TDMAZ adsorbed on the bare Ti(0001) surface, undissociated, 0.84 molecules/nm² by vdW-DF2 (remark: may include a change of the slab's magnetic state; at best metastable, as a reacted form is lower in r2SCAN+rVV10) -> shortest adsorbate–surface Zr–Ti distance 3.01 angstrom